NaSr₂Ta₃O₉ in P-3m1, (12-31) surface plane | r2SCAN meta-GGA | surface energy 1.4 J/m²
Ag₂GeTe₂S in Cmc2₁ | r2SCAN meta-GGA | bulk modulus 46 GPa
3R-NbSe2 in R3m, no spin | r2SCAN+rVV10 | energy of formation -1.0 eV per atom
LaLu₁₅Zr₁₆O₅₆ in C2 | HSE06 hybrid DFT | theoretical band gap with spin-orbit coupling 5.74 eV
GaSiTe in R-3m | an optimally tuned hybrid (PBE-based) | tuned share of exact exchange at short range 30.5 % | spread of the Wannier function that it's tuned on 2.17 Å²
Pr₂Mo₄O₁₅ in P-1 | HSE06 hybrid DFT (remark: 4f levels left out) | theoretical least direct gap 4.80 eV
SrHg₇Zn₈S₁₆ in P1 | r2SCANh | energy of formation -0.7 eV per atom
Ni₂GaO₂(BO₃) in Pbam | r2SCAN+U | largest atomic moment 1.71 μB | magnetisation 0.00 T | lead of parallel spins over the best other order -25 meV per magnetic atom